Calculated properties

* GaMe3 adsorbed on bare anatase TiO2(001), molecular adsorption, coverage 0.78 nm⁻²: r²SCAN+rVV10 (remark: partly dissociated, with a bond stretched by over 18%; the real surface's reconstruction is left out; the surface is metastable, as it has a lower form; a bond of the surface opens) shortest bond from adsorbate C to surface Ti 2.15 Å, shortest bond from adsorbate Ga to surface O 1.88 Å, largest change in Ga-C bond length on adsorption 0.412 Å